Simulation summary

We ran HSE06 on the near-interface V_Ga-3H complex at Al$_2$SiO$_5$ on GaN(0001) (depth 3.5 Å in the GaN, Ga-polar (0001) face against Al$_2$SiO$_5$, interface 1) (remark: one site in one model; the defect moves or rebonds away from this site; includes a wider rearrangement of the stack; an unsure charge correction; its depth differs with its charge; not checked against measurements) and found that its binding energy (positive if bound) relative to 3 free H atoms (charge +4 before and after) is 10.43 eV, its binding energy (positive if bound) relative to 3 free H atoms (charge +3 before and after) is 9.56 eV, its binding energy (positive if bound) relative to 3 free H atoms (charge +2 before and after) is 9.48 eV and its binding energy (positive if bound) relative to 3 free H atoms (Fermi level at the VBM of GaN) is 12.73 eV.
We ran ωB97M-V/SMD//B3LYP-D4 with 12 explicit outer waters and a learned potential's vibrations on the aqueous conversion of [Fe(C5H8NO4)(OH)(H2O)3]⁺ (octahedral, sextet, ligand bound by 1 amine N and 1 carboxyl O, protonated at carboxyl O) to [Fe(C5H8NO4)(OH)(H2O)4]⁺ (octahedral, sextet, ligand bound by 1 carboxyl O, protonated at amine N) (balanced by liquid water; ligand, in any protonation state: L-glutamate) (remark: not checked against measurements; unsure by about 10 kJ/mol) and found that its standard Gibbs energy change at 25 °C is 16.0 kJ/mol.